First-principles data

Nb3SeTe5 (space group Cm, monoclinic) by r2SCAN+D3(BJ) => average bond length from Se to its 3 closest atoms 2.600 angstrom, average bond length from Te to its 3 closest atoms 2.797 angstrom
Bi8S2SeTe3 (space group Pm, monoclinic) by r2SCAN+D3(BJ) => average bond length from Se to its 3 closest atoms 2.882 angstrom, average bond length from Te to its 3 closest atoms 3.049 angstrom